{"formula": "diamond (C)", "case": "Na_C, charge -1, spin 1, about C2v symmetry, nucleus: C with 4 C at 1.52 to 1.54 Å, 3.65 Å from the atom with the most spin, mean of 6 alike", "xc": "HSE06", "isotropic ¹³C hyperfine coupling constant [MHz]": 5.00, "¹³C anisotropic hyperfine parameter b (A∥ = a + 2b) [MHz]": 0.85, "Voronoi spin population of the atom [electrons]": 0.011, "s-orbital spin population in the atom's PAW sphere [electrons]": 0.002, "N_p↑ − N_p↓ in the atom's PAW sphere [electrons]": 0.007}